{"formula": "Tl₄CsBr₃Cl₂", "sg": "R-3m", "xc": "r2SCAN", "crystallographic density Dx [g/cm³]": 5.59, "energy relative to the most stable decomposition products [meV atom⁻¹]": 19, "atomization energy per atom [eV/atom]": 2.81}
{"formula": "CsAgCl₂ (cesium silver chloride)", "sg": "P4/nmm", "xc": "r2SCAN", "crystallographic density Dx [g/cm³]": 4.09, "energy relative to the most stable decomposition products [meV atom⁻¹]": -7, "atomization energy per atom [eV/atom]": 3.01}
{"formula": "vanadium dichloride", "sg": "Pmma", "xc": "r2SCAN+rVV10", "crystallographic density Dx [g/cm³]": 3.20, "energy relative to the most stable decomposition products [meV atom⁻¹]": 43, "atomization energy per atom [eV/atom]": 4.25, "experimental value": "VCl2 (P-3m1): cohesive energy 3.98 eV per atom (heats of formation); VCl2 (hexagonal, P-3m1): density 3.09 g/cm³"}
{"formula": "TiMn2Pd3Sb3", "sg": "Imm2", "xc": "r2SCAN+rVV10", "crystallographic density Dx [g/cm³]": 7.88, "energy relative to the most stable decomposition products [meV atom⁻¹]": -11, "atomization energy per atom [eV/atom]": 4.27, "total DOS at the Fermi energy [per eV per atom]": 0.23}
{"formula": "AgTiCl₆ (silver titanium chloride)", "sg": "P-1", "xc": "r2SCAN+U+rVV10", "crystallographic density Dx [g/cm³]": 3.13, "energy relative to the most stable decomposition products [meV atom⁻¹]": 22, "total DOS at the Fermi energy [per eV per atom]": 0.09}
{"formula": "intermetallic ScAuAl", "sg": "P-62m", "xc": "r2SCAN", "crystallographic density Dx [g/cm³]": 8.07, "atomization energy per atom [eV/atom]": 4.50, "total DOS at the Fermi energy [per eV per atom]": 0.40}
{"formula": "LiCoF₄ (lithium cobalt fluoride)", "sg": "I4₁md", "xc": "r2SCAN+U", "crystallographic density Dx [g/cm³]": 3.74, "energy relative to the most stable decomposition products [meV atom⁻¹]": 22}
{"formula": "CoO2H", "sg": "Pnnm", "case": "no spin", "xc": "r2SCAN+rVV10", "crystallographic density Dx [g/cm³]": 5.68, "atomization energy per atom [eV/atom]": 4.54, "experimental value": "CoO2H (heterogenite, R-3m): density 4.931 g/cm³ (calculated from X-ray cell)"}